Computed values

At the r²SCAN level, Al4AsP3 (space group P-43m) shows a lowest optical phonon at the zone centre (negative if imaginary) of 126.8 cm⁻¹.

At the GGA-PBE level, Si₃Ge₅ (space group P4̄3m, No. 215) (+1% biaxial strain in the (001) plane, other dimensions held) shows a lowest optical phonon at the zone centre (negative if imaginary) of 88.55 cm⁻¹.

According to MACE-MPA-0 (machine-learned potential), Li₂SnBr₄Cl₂ (space group I4/mmm, No. 139) has a lowest optical phonon at the zone centre (negative if imaginary) of -166.6 cm⁻¹.

According to GFN1-xTB (tight binding), Ga₅PAs₄ (space group I4̄m2, No. 119) has a lowest optical phonon at the zone centre (negative if imaginary) of 51.50 cm⁻¹.

According to Tersoff (force field), zinc-blende SiGe (+0.75% biaxial strain in the (001) plane) has a lowest optical phonon at the zone centre (negative if imaginary) of 439.2 cm⁻¹.

According to GGA-PBEsol, Ba2TiNbO6 (space group P4/mmm) (at 7.5 GPa) has a lowest optical phonon at the zone centre (negative if imaginary) of 106.9 cm⁻¹.

According to PET-OMat-S (machine-learned potential), SnSi2Ge3 (space group P3m1) has a lowest optical phonon at the zone centre (negative if imaginary) of 33.20 cm⁻¹.

According to PET-OMat-S (machine-learned potential), intermetallic AgNiSn (space group I4/mmm, No. 139) has a lowest optical phonon at the zone centre (negative if imaginary) of 66.50 cm⁻¹.

According to GGA-PBE, antifluorite Na₂O (+2.4% biaxial strain in the (110) plane) has a lowest optical phonon at the zone centre (negative if imaginary) of 216.0 cm⁻¹, a mean electronic relative permittivity of 3.322 and a long-wavelength refractive index (mean over directions) of 1.823.

At the PET-OMat-S (machine-learned potential) level, HfSi₄C₅ (space group R3m, No. 160) shows a lowest optical phonon at the zone centre (negative if imaginary) of 66.72 cm⁻¹.

According to GFN1-xTB (tight binding), Ga₂AlAs₃ (gallium aluminum arsenide) (space group P3m1, No. 156) (+0.8% biaxial strain in the (0001) plane) has a lowest optical phonon at the zone centre (negative if imaginary) of 43.94 cm⁻¹.

According to PET-MAD-S 1.6 (machine-learned potential), Te₂MoO₉ (space group P4/mmm, No. 123) has a lowest optical phonon at the zone centre (negative if imaginary) of -354.8 cm⁻¹.